Computed values

We ran RPBE on a Ga dangling bond (backed by three N) near the interface of HfO2 on GaN(0001) (0.7 Å into the GaN from interface 1, the Ga face, (0001), of GaN against HfO2, total charge 0, reaction: Ga-H + H2O → Ga-OH + H2) (remark: one path at one site in one model; not checked against measurements) and found that its E_IS − [E(neutral passivated site) + E(H₂O, gas)] is 0.71 eV, its energy at the top of the reaction barrier, taking the isolated uncharged passivated site plus H₂O in vacuum as zero is 1.84 eV and its ΔE of the final state (reference: passivated site alone at q = 0 and free H₂O) is 0.74 eV. When an unsaturated bond on a Si atom bonded to three other Si atoms, close to the interface of Al₂O₃ on Si(001) (0.5 Å into the Si from interface 2, the lower (001) face of Si against Al2O3, total charge 0, reaction: Si-F + H2O → Si-OH + HF) is calculated with HISS (remark: one path at one site in one model; an end point may not be fully relaxed; not checked against measurements), the E_IS − [E(neutral passivated site) + E(H₂O, gas)] is -0.25 eV. When an In dangling-bond defect (two In–P back bonds, one In–O) in the interfacial region of Al₂O₃ on In-terminated InP(001) (0.4 Å into the InP from interface 2, the lower cation-terminated (001) face of InP against Al2O3, total charge 0, reaction: In-H + H2O → In-OH + H2) is calculated with HISS (remark: one path at one site in one model; an end point may not be fully relaxed; not checked against measurements), the E_IS − [E(neutral passivated site) + E(H₂O, gas)] is -0.37 eV, the energy at the top of the reaction barrier, taking the isolated uncharged passivated site plus H₂O in vacuum as zero is 0.58 eV and the ΔE of the final state (reference: passivated site alone at q = 0 and free H₂O) is -0.67 eV. We ran HSE06 on a Si dangling bond (backed by three Si, a centre of the Pb family) near the interface of SiO2 on Si(001) (0.9 Å into the Si from interface 1, total charge 0, reaction: Si-F + H2O → Si-OH + HF) (remark: one path at one site in one model; the reactants have a lower arrangement; not checked against measurements) and found that its E_IS − [E(neutral passivated site) + E(H₂O, gas)] is 0.48 eV. When a Si dangling bond (backed by two Si and one O) near the interface of HfSiO4 on Si(001) (0.6 Å into the Si from interface 2, the lower (001) face of Si against HfSiO4, total charge 0, reaction: Si-Cl + H2O → Si-OH + HCl) is calculated with HSE06 (remark: one path at one site in one model; the molecule starts bonded to another atom; not checked against measurements), the E_IS − [E(neutral passivated site) + E(H₂O, gas)] is -0.67 eV.